First-principles data

crystal  space group  case  functional  remark  net spin on the atom (in its Voronoi cell) [electrons]
A-La2O3  -  v_O-Zr_La associate, charge 0, spin 1/2, on the O site with 4 La at a mean 2.39 Å, about Cs symmetry, nucleus: La with 7 O at 2.36 to 2.69 Å, 5.85 Å from the atom with the most spin  r²SCAN on HSE06 geometries  this charge is never the stable one  0.013
monoclinic HfO2  P21/c  Pb on Hf's site, charge -1, spin 1/2, about C1 symmetry, nucleus: Hf with 7 O at 1.99 to 2.25 Å, 3.93 Å from the atom with the most spin  r²SCAN on HSE06 geometries  this charge is never the stable one  0.008
4H-SiC  P63mc  point defect Mo_Si, 4H polytype, charge +1, spin 1/2, on the quasi-cubic site of Si, about Cs symmetry, nucleus: Si with 4 C at 1.87 to 1.90 Å, 3.08 Å from the atom with the most spin, mean of 2 alike  PBEsol on HSE06 geometries  a mean over unlike nuclei or directions  0.016
hafnium zirconium oxide (HfZrO4)  Pc  F_O-F_O associate, polar orthorhombic phase, Hf and Zr in alternate (001) planes, charge +1, spin 1/2, on the O site with 1 Hf and 2 Zr at a mean 2.11 Å and the O site with 2 Hf and 1 Zr at a mean 2.11 Å, about C1 symmetry, nucleus: Hf with 7 O at 2.06 to 2.32 Å, 3.27 Å from the atom with the most spin  PBEsol on HSE06 geometries  this charge is never the stable one  0.068
Si  -  In_Si-Au_Si associate, charge +1, spin 1/2, about Cs symmetry, nucleus: Si with 4 Si at 2.33 to 2.36 Å, 6.19 Å from the atom with the most spin, mean of 2 alike  PBEsol on HSE06 geometries  -  0.024
gallium phosphide (GaP)  -  H_i-Te_P associate, charge +1, spin 1/2, about Cs symmetry, nucleus: Te with 4 Ga at 2.62 to 2.66 Å and 1 H at 2.64 Å, part of the defect, 5.98 Å from the atom with the most spin  DD-PBE0 on HSE06 geometries  this charge is never the stable one  0.007
baddeleyite (ZrO2)  -  Hf_Zr-Cl_O associate, charge 0, spin 1/2, on the O site with 3 Zr at a mean 2.09 Å, about C1 symmetry, nucleus: Zr with 7 O at 2.06 to 2.30 Å, 3.3 Å from the atom with the most spin  DD-PBE0 on HSE06 geometries  -  0.021